DFT results

| crystal | symmetry | method | result |
|---|---|---|---|
| ScCo2NiB | P4/mmm | r²SCAN | average QTAIM atomic volume of Sc 10.1 Å³; average QTAIM atomic volume of Co 13.3 Å³; average QTAIM atomic volume of Ni 13.4 Å³; average QTAIM atomic volume of B 7.8 Å³ |
| Rb2TcCl4F2 | C2/m | r2SCAN+rVV10 | magnetic moment per atom 0.00 μB/atom |
| KNaIn2Br6 | R3 | r2SCAN+rVV10 | occupied Br 4p band centre relative to the VBM -2.38 eV |
| La8AgZn2 | C2/m | r²SCAN | optical absorption per unit volume of a small spherical particle in water between 400 and 700 nm 17 μm²/μm³; optical absorption per unit volume of a small spherical particle in water between 700 and 1350 nm 3.7 μm²/μm³ |
| YRh2Bi2 | Pmmn | r²SCAN | V_zz(Y) -4.28 ×10²¹ V/m²; Y quadrupolar asymmetry parameter η_Q 0.71 |
| Zr4Ru3Rh | Pmmm | r²SCAN | reflectance at 450 nm 46 %; reflectance at 550 nm 46 %; reflectance at 633 nm 51 %; reflectance at 650 nm 52 % |
| CaPd3Al5 | Cmcm | r²SCAN | resistivity–mean free path product along the worst axis 33.1 ×10⁻¹⁶ Ω m² |
| Cs2Cu2Si8O19 | P21/m | r2SCAN+U | V_zz(Cu) -10.9 ×10²¹ V/m²; Cu quadrupolar asymmetry parameter η_Q 0.04; modulus of the copper nuclear quadrupole coupling e²Qq/h 58.1 MHz; highest Cu NQR frequency 29.0 MHz |
| LuIrH3 | Cmcm | r²SCAN | D(E_F) 0.073 per eV per atom |
| MgTe | R3m | r2SCAN+rVV10 shifted to the HSE06 gap | long-wavelength refractive index 2.27; high-frequency dielectric constant ε_∞ 5.17; n(589 nm) 2.41; long-wavelength birefringence 0.011; refractive-index anisotropy at 589 nm 0.015; V_d 13 |
| Sc5Pd4Ge6 | Immm | r²SCAN | average Sc Bader charge 1.58 e; average Pd Bader charge -0.80 e; average Ge Bader charge -0.78 e |
| Ca(SH)I | P63mc | r2SCAN+rVV10 | effective mass of holes in the a–b plane 1.2 m0; m_h* along c 2.7 m0 |
| La6In5Bi | Immm | r²SCAN | optical absorption per unit volume of a small spherical particle in water between 400 and 700 nm 19 μm²/μm³; optical absorption per unit volume of a small spherical particle in water between 700 and 1350 nm 5.5 μm²/μm³ |
| C32H16Cl2N8Sn | P-1 | r2SCAN with spin–orbit coupling | E_g (r2SCAN+SOC) 1.07 eV |
| Co2ScSbO6 | R3 | r2SCAN+U | ΔE_f -2.10 eV/atom |
| Mn2Ru | Fd-3m | r²SCAN | average volume per atom 13.2 Å³/atom |